First-principles data

When a top Mg atom (originally bonded to 5 O) carrying 2 Cl and 2 N2H4 (the surface has 2 H on its O atoms) on pristine MgO(100) surface (simulation cell with a 1.41 nm² cross-section parallel to the surface) is calculated with r²SCAN+rVV10 (remark: a state may be metastable), the Bader net atomic charge (NAC) of Mg is 1.73 e, the Σq_Bader over the ligands is -1.85 e, the outward movement of the Mg atom is 2.14 Å, the shortest magnesium–surface bond length is 1.97 Å and the N<sub>b</sub>(Mg–surface), remaining is 1.

We ran r²SCAN+rVV10 on a top Mg atom (originally bonded to 5 Cl) carrying 1 CNCH3 on MgCl<sub>2</sub> (10-14) (simulation cell with a 1.56 nm² cross-section parallel to the surface) and found that its Bader net atomic charge (NAC) of Mg is 1.74 e, its Σq_Bader over the ligands is 0.01 e, its outward movement of the Mg atom is 0.36 Å, its shortest magnesium–surface bond length is 2.41 Å and its N<sub>b</sub>(Mg–surface), remaining is 5.